Computed values

Calculations on ScInO3 in R32, No. 155 (+3% biaxial strain in (0001), no Poisson relaxation) with mBJ yield an electron effective mass of 0.47 m_0.

Calculations on InGaSe2 in P3m1, No. 156 (+3% axial strain in the [11-20] direction) with r2SCAN+rVV10 yield an electron effective mass of 0.10 m_0.

Calculations on Al6P2As3Sb in Cm, No. 8 with GGA-PBEsol yield an electron effective mass of 0.32 m_0.

With DFT-LDA, we obtain for InGa2Al5N8 in P-42m, No. 111 (biaxial ε_∥ = -1.5%, (001) plane) an electron effective mass of 0.25 m_0.

With r²SCAN, we obtain for Na2SiBrI5 in I4mm, No. 107 an electron effective mass of 0.35 m_0.

With DFT-LDA, we obtain for Li2GeS3 in Cc, No. 9 (under +3.38% shear between [001] and [010]) an electron effective mass of 0.52 m_0.

With GGA-PBE, we obtain for Sn3GeO8 in P2 (+1% uniaxial strain along [010]) an electron effective mass of 0.13 m_0.

With PBE+D3(BJ), we obtain for InVN2Cl2 in Cm, No. 8 (remark: doubtful) an electron effective mass of 8.24 m_0.

With PBEsol+U, we obtain for ScCu3In2O6 in C2/m, No. 12 (+1.5% uniaxial deformation along [010], cell otherwise fixed) an electron effective mass of 0.48 m_0.

Calculations on CaCO3 in Pnma, No. 62 (+1.6% biaxial strain in (001), no Poisson relaxation) with r2SCAN+D3(BJ) yield an electron effective mass of 1.33 m_0.

Calculations on SiGe in P3m1, No. 156 (pressurized to 4 GPa) with GGA-PBEsol (remark: doubtful: the gap is so narrow that the bands may be inverted) yield an electron effective mass of 0.34 m_0.

With GGA-PBEsol, we obtain for Al4SbAs3 in P3m1, No. 156 an electron effective mass of 0.14 m_0.

With GGA-PBEsol, we obtain for Na2TaNbO6 in P4/m, No. 83 an electron effective mass of 0.41 m_0.

With r²SCAN, we obtain for BVO4 in I-4, No. 82 (+1.6% uniaxial deformation along [110], cell otherwise fixed) an electron effective mass of 2.64 m_0.

With rSCAN, we obtain for Mg5Zn2S7 in Immm an electron effective mass of 0.48 m_0.

With DFT-LDA, we obtain for Ge2ZrTiO6 in I4mm, No. 107 an electron effective mass of 0.42 m_0.